Calculated properties

Formula  Space group  System  Theory  E<sub>vac</sub> − E<sub>VBM</sub> [eV]
Na<sub>2</sub>PS<sub>3</sub>  C2/m, No. 12  (110) slab, 11.1 Å slab  LDA  4.82
rhombohedral germanium telluride  -  (11-20) slab, 12.7 Å slab  RPBE  4.65